Compound, Space group, Case, Theory, Specific surface energy [J/m²]
Ru2GeSi, P21, "(001) surface, film thickness 14.5 Å", MACE-MPA-0 (machine-learned potential), 1.93
HgZnTe2, P3m1, "(11-20) surface, film thickness 6.7 Å", PET-MAD-S 1.6 (machine-learned potential), 0.23